Simulation summary

| Formula | Symmetry | Theory | Remark | Energy of mixing from NbP and TaP in the I41md structure [meV/atom] |
|---|---|---|---|---|
| Ta3NbP4 | C2 | HSE06 | doubtful: it includes the strain energy of another functional's geometry | -0.859 |